Simulation summary

Cl at the Σ9 (111)/(-1-15)[1-10] asymmetric tilt grain boundary in fcc Cu, solute concentration per unit boundary area: 1.0 nm⁻² by RPBE (remark: the same calculation in r2SCAN missed its lab check; a lower structure may exist) => impurity segregation energy at its preferred segregation site, relative to its preferred site in bulk copper (negative if bound) -0.62 eV